First-principles data

r²SCAN+rVV10 run on isolated slab with 6 metal-atom layers built from bulk ferroelectric Pca21 Hf₀.₅Zr₀.₅O₂ in the (010) orientation, polar axis c, Hf and Zr in alternate planes, 2×1 cell, bare, doped with 1 Ge for Hf per 53 Å² cell, dopants in the second cation layer (remark: this method missed its lab check) finished: E(Ge at site) − E(Ge at mid-film), negative if favorable = -0.458 eV per Ge
optB86b-vdW run on a parallel bilayer of MgBr2 on HfSe2 in AbC CaB stacking, sites lettered from the bottom, anions in capitals, strained to a common lattice (remark: not checked against measurements) finished: ΔV (top vacuum − bottom vacuum) = 112.1 mV